Simulation summary

La2InGe2 (P4/mbm) / DFT (r2SCAN) / electron-phonon coupling strength: 0.52 / Σλ_ν/λ for the three lowest phonon branches (ν = 1–3): 19 % / superconducting transition temperature: 1.0 K / superconducting critical temperature Tc (anisotropic calculation): 1.2 K / McMillan Tc: 1.2 K / Tc^AD: 1.2 K
Cu3TaTe4 (copper tantalum telluride) (P-43m, No. 215), electron transport / HSE06 + spin-orbit coupling / Seebeck coefficient at 300 K and a carrier concentration of 1e+18 cm⁻³: -620 μV/K / Seebeck coefficient at 300 K and a carrier concentration of 1e+19 cm⁻³: -422 μV/K / Seebeck coefficient at 300 K and a carrier concentration of 1e+20 cm⁻³: -228 μV/K / Seebeck coefficient at 300 K and a carrier concentration of 1e+21 cm⁻³: -65 μV/K
YMn2O5 (Pbam), at 600 K / r²SCAN+U / median MFP of heat-carrying phonons: 26 nm / median group speed of heat-conducting phonon modes: 3.8 km s⁻¹ / median τ of heat-carrying phonons: 5.5 ps
MgAl2O4 (magnesium aluminium oxide) (P3m1, No. 156), at 300 K / DFT (r2SCAN) / median MFP of heat-carrying phonons: 99 nm / median group speed of heat-conducting phonon modes: 5.9 km s⁻¹ / median τ of heat-carrying phonons: 15 ps